Calculations on tetragonal Y2WO6 (P4_2/mnm, No. 136) with r²SCAN yield a bulk/shear modulus ratio of 2.42, a longitudinal elastic wave velocity (vl) of 6.61 km/s, a transverse acoustic velocity of 3.41 km/s, an average acoustic velocity of 3.82 km/s, a Debye temperature θD of 477 K and a minimum lattice thermal conductivity of 1.3 W/mK.
With r²SCAN, we obtain for rhombohedral Y4Ag2InGa (R-3m, No. 166) (remark: metallic, and in good metals electrons carry most of the heat) a bulk/shear modulus ratio of 2.17, a longitudinal elastic wave velocity (vl) of 4.20 km/s, a transverse acoustic velocity of 2.24 km/s, an average acoustic velocity of 2.51 km/s, a Debye temperature θD of 257 K and a minimum lattice thermal conductivity of 0.57 W/mK.
Calculations on Rb2NaCrF6 (Fm-3m) with r2SCAN+U yield a bulk/shear modulus ratio of 1.67, a longitudinal elastic wave velocity (vl) of 4.67 km/s, a transverse acoustic velocity of 2.69 km/s, an average acoustic velocity of 2.99 km/s, a Debye temperature θD of 362 K and a minimum lattice thermal conductivity of 0.93 W/mK.
Calculations on cubic NbV4Sn (F-43m, No. 216) with r²SCAN (remark: metallic, and in good metals electrons carry most of the heat) yield a bulk/shear modulus ratio of 3.67, a longitudinal elastic wave velocity (vl) of 5.55 km/s, a transverse acoustic velocity of 2.48 km/s, an average acoustic velocity of 2.80 km/s, a Debye temperature θD of 336 K and a minimum lattice thermal conductivity of 0.95 W/mK.
Calculations on laihunite (Fe3Si2O8) with r2SCAN+U yield a bulk/shear modulus ratio of 1.92, a longitudinal elastic wave velocity (vl) of 7.38 km/s, a transverse acoustic velocity of 4.09 km/s, an average acoustic velocity of 4.56 km/s, a Debye temperature θD of 610 K and a minimum lattice thermal conductivity of 1.7 W/mK.
Calculations on LaRhAl6 (P4/mmm) with r²SCAN (remark: metallic, and in good metals electrons carry most of the heat) yield a bulk/shear modulus ratio of 1.65, a longitudinal elastic wave velocity (vl) of 6.24 km/s, a transverse acoustic velocity of 3.61 km/s, an average acoustic velocity of 4.01 km/s, a Debye temperature θD of 445 K and a minimum lattice thermal conductivity of 1.0 W/mK.
Calculations on tetragonal Ca5Ni3 (I4/mcm, No. 140) with r²SCAN (remark: metallic, and in good metals electrons carry most of the heat) yield a bulk/shear modulus ratio of 2.25, a longitudinal elastic wave velocity (vl) of 4.37 km/s, a transverse acoustic velocity of 2.31 km/s, an average acoustic velocity of 2.58 km/s, a Debye temperature θD of 264 K and a minimum lattice thermal conductivity of 0.59 W/mK.
With r²SCAN, we obtain for tetragonal HoNiB4 (I4/mmm, No. 139) (remark: metallic, and in good metals electrons carry most of the heat) a bulk/shear modulus ratio of 1.35, a longitudinal elastic wave velocity (vl) of 7.30 km/s, a transverse acoustic velocity of 4.46 km/s, an average acoustic velocity of 4.92 km/s, a Debye temperature θD of 683 K and a minimum lattice thermal conductivity of 2.0 W/mK.
Calculations on hexagonal Hf5GaSn3 (P6_3/mcm, No. 193) with r²SCAN (remark: metallic, and in good metals electrons carry most of the heat) yield a bulk/shear modulus ratio of 1.59, a longitudinal elastic wave velocity (vl) of 4.40 km/s, a transverse acoustic velocity of 2.57 km/s, an average acoustic velocity of 2.86 km/s, a Debye temperature θD of 310 K and a minimum lattice thermal conductivity of 0.71 W/mK.
With r²SCAN, we obtain for hexagonal Zr4In3 (P6/mmm, No. 191) (remark: metallic, and in good metals electrons carry most of the heat) a bulk/shear modulus ratio of 1.38, a longitudinal elastic wave velocity (vl) of 5.20 km/s, a transverse acoustic velocity of 3.16 km/s, an average acoustic velocity of 3.49 km/s, a Debye temperature θD of 370 K and a minimum lattice thermal conductivity of 0.81 W/mK.
With r²SCAN, we obtain for cubic HfTaCr4 (F-43m, No. 216) (remark: metallic, and in good metals electrons carry most of the heat) a bulk/shear modulus ratio of 2.59, a longitudinal elastic wave velocity (vl) of 5.60 km/s, a transverse acoustic velocity of 2.83 km/s, an average acoustic velocity of 3.17 km/s, a Debye temperature θD of 391 K and a minimum lattice thermal conductivity of 1.1 W/mK.
Calculations on Zr2NbCo2 (Immm) with r²SCAN (remark: metallic, and in good metals electrons carry most of the heat) yield a bulk/shear modulus ratio of 3.70, a longitudinal elastic wave velocity (vl) of 5.31 km/s, a transverse acoustic velocity of 2.37 km/s, an average acoustic velocity of 2.67 km/s, a Debye temperature θD of 310 K and a minimum lattice thermal conductivity of 0.85 W/mK.
Calculations on hexagonal Mg2IrGa (P6_3/mmc, No. 194) with r²SCAN (remark: metallic, and in good metals electrons carry most of the heat) yield a bulk/shear modulus ratio of 2.39, a longitudinal elastic wave velocity (vl) of 4.68 km/s, a transverse acoustic velocity of 2.43 km/s, an average acoustic velocity of 2.72 km/s, a Debye temperature θD of 312 K and a minimum lattice thermal conductivity of 0.79 W/mK.
With r²SCAN, we obtain for Ca2Pt2Zn3 (C2/m) (remark: metallic, and in good metals electrons carry most of the heat) a bulk/shear modulus ratio of 2.34, a longitudinal elastic wave velocity (vl) of 3.64 km/s, a transverse acoustic velocity of 1.90 km/s, an average acoustic velocity of 2.13 km/s, a Debye temperature θD of 235 K and a minimum lattice thermal conductivity of 0.57 W/mK.
With r²SCAN, we obtain for orthorhombic NbSi (Cmcm, No. 63) (remark: metallic, and in good metals electrons carry most of the heat) a bulk/shear modulus ratio of 1.84, a longitudinal elastic wave velocity (vl) of 7.19 km/s, a transverse acoustic velocity of 4.03 km/s, an average acoustic velocity of 4.49 km/s, a Debye temperature θD of 538 K and a minimum lattice thermal conductivity of 1.4 W/mK.
With r²SCAN, we obtain for cubic ScRhAgIn (F-43m, No. 216) (remark: metallic, and in good metals electrons carry most of the heat) a bulk/shear modulus ratio of 3.36, a longitudinal elastic wave velocity (vl) of 4.50 km/s, a transverse acoustic velocity of 2.08 km/s, an average acoustic velocity of 2.34 km/s, a Debye temperature θD of 267 K and a minimum lattice thermal conductivity of 0.71 W/mK.
Calculations on Ca2Pt3Zn4In (P-4m2) with r²SCAN (remark: metallic, and in good metals electrons carry most of the heat) yield a bulk/shear modulus ratio of 3.65, a longitudinal elastic wave velocity (vl) of 3.76 km/s, a transverse acoustic velocity of 1.68 km/s, an average acoustic velocity of 1.90 km/s, a Debye temperature θD of 212 K and a minimum lattice thermal conductivity of 0.56 W/mK.
Calculations on BaAu2Te2S6 (P-1) with r2SCAN+rVV10 yield a bulk/shear modulus ratio of 1.98, a longitudinal elastic wave velocity (vl) of 1.91 km/s, a transverse acoustic velocity of 1.05 km/s, an average acoustic velocity of 1.17 km/s, a Debye temperature θD of 111 K and a minimum lattice thermal conductivity of 0.23 W/mK.
With r²SCAN, we obtain for LaAgO2 (R-3m) a bulk/shear modulus ratio of 4.28, a longitudinal elastic wave velocity (vl) of 4.67 km/s, a transverse acoustic velocity of 1.97 km/s, an average acoustic velocity of 2.23 km/s, a Debye temperature θD of 247 K and a minimum lattice thermal conductivity of 0.66 W/mK.
With r²SCAN, we obtain for Hf2Al3Ge3 (P-4m2) (remark: metallic, and in good metals electrons carry most of the heat) a bulk/shear modulus ratio of 2.94, a longitudinal elastic wave velocity (vl) of 4.52 km/s, a transverse acoustic velocity of 2.19 km/s, an average acoustic velocity of 2.46 km/s, a Debye temperature θD of 285 K and a minimum lattice thermal conductivity of 0.75 W/mK.
Calculations on monoclinic Pb4Zr3TiO12 (Cm, No. 8) with r²SCAN yield a bulk/shear modulus ratio of 2.56, a longitudinal elastic wave velocity (vl) of 4.92 km/s, a transverse acoustic velocity of 2.49 km/s, an average acoustic velocity of 2.79 km/s, a Debye temperature θD of 343 K and a minimum lattice thermal conductivity of 0.94 W/mK.
With r²SCAN, we obtain for MnPd5Ga (P4/mmm) (remark: metallic, and in good metals electrons carry most of the heat) a bulk/shear modulus ratio of 3.26, a longitudinal elastic wave velocity (vl) of 4.59 km/s, a transverse acoustic velocity of 2.14 km/s, an average acoustic velocity of 2.41 km/s, a Debye temperature θD of 288 K and a minimum lattice thermal conductivity of 0.79 W/mK.
With r2SCAN+rVV10, we obtain for trigonal Mg2ZnBi2 (P3m1, No. 156) a bulk/shear modulus ratio of 2.64, a longitudinal elastic wave velocity (vl) of 3.14 km/s, a transverse acoustic velocity of 1.58 km/s, an average acoustic velocity of 1.77 km/s, a Debye temperature θD of 177 K and a minimum lattice thermal conductivity of 0.40 W/mK.
With r²SCAN, we obtain for hexagonal La6RhGe2 (P-62m, No. 189) (remark: metallic, and in good metals electrons carry most of the heat) a bulk/shear modulus ratio of 2.88, a longitudinal elastic wave velocity (vl) of 3.37 km/s, a transverse acoustic velocity of 1.64 km/s, an average acoustic velocity of 1.84 km/s, a Debye temperature θD of 179 K and a minimum lattice thermal conductivity of 0.39 W/mK.
Calculations on monoclinic NaAuSe2 (P2_1/c, No. 14) with r²SCAN yield a bulk/shear modulus ratio of 2.07, a longitudinal elastic wave velocity (vl) of 2.72 km/s, a transverse acoustic velocity of 1.48 km/s, an average acoustic velocity of 1.65 km/s, a Debye temperature θD of 169 K and a minimum lattice thermal conductivity of 0.38 W/mK.
With r²SCAN, we obtain for hexagonal Gd3ZnAlS7 (P6_3, No. 173) a bulk/shear modulus ratio of 1.76, a longitudinal elastic wave velocity (vl) of 4.45 km/s, a transverse acoustic velocity of 2.53 km/s, an average acoustic velocity of 2.81 km/s, a Debye temperature θD of 301 K and a minimum lattice thermal conductivity of 0.69 W/mK.
With r²SCAN, we obtain for Nb6MoIr (Amm2) (remark: metallic, and in good metals electrons carry most of the heat) a bulk/shear modulus ratio of 2.75, a longitudinal elastic wave velocity (vl) of 5.56 km/s, a transverse acoustic velocity of 2.75 km/s, an average acoustic velocity of 3.09 km/s, a Debye temperature θD of 358 K and a minimum lattice thermal conductivity of 0.93 W/mK.
Calculations on tetragonal Mg2GaAl (P4/mmm, No. 123) with r²SCAN (remark: metallic, and in good metals electrons carry most of the heat) yield a bulk/shear modulus ratio of 1.69, a longitudinal elastic wave velocity (vl) of 5.61 km/s, a transverse acoustic velocity of 3.22 km/s, an average acoustic velocity of 3.58 km/s, a Debye temperature θD of 403 K and a minimum lattice thermal conductivity of 0.96 W/mK.
With r²SCAN, we obtain for orthorhombic Sr2Ni5Zn5 (Pmmm, No. 47) (remark: metallic, and in good metals electrons carry most of the heat) a bulk/shear modulus ratio of 1.98, a longitudinal elastic wave velocity (vl) of 4.83 km/s, a transverse acoustic velocity of 2.65 km/s, an average acoustic velocity of 2.95 km/s, a Debye temperature θD of 351 K and a minimum lattice thermal conductivity of 0.90 W/mK.
Calculations on FeCoP2 (P21/m) with r²SCAN (remark: metallic, and in good metals electrons carry most of the heat) yield a bulk/shear modulus ratio of 1.51, a longitudinal elastic wave velocity (vl) of 7.86 km/s, a transverse acoustic velocity of 4.66 km/s, an average acoustic velocity of 5.16 km/s, a Debye temperature θD of 687 K and a minimum lattice thermal conductivity of 1.9 W/mK.
With r²SCAN, we obtain for hexagonal Ta2S3 (P6_322, No. 182) a bulk/shear modulus ratio of 1.43, a longitudinal elastic wave velocity (vl) of 5.18 km/s, a transverse acoustic velocity of 3.11 km/s, an average acoustic velocity of 3.44 km/s, a Debye temperature θD of 390 K and a minimum lattice thermal conductivity of 0.92 W/mK.
With r²SCAN, we obtain for tetragonal Ca2Pd3AgAl4 (P-4m2, No. 115) (remark: metallic, and in good metals electrons carry most of the heat) a bulk/shear modulus ratio of 4.67, a longitudinal elastic wave velocity (vl) of 4.64 km/s, a transverse acoustic velocity of 1.89 km/s, an average acoustic velocity of 2.14 km/s, a Debye temperature θD of 238 K and a minimum lattice thermal conductivity of 0.65 W/mK.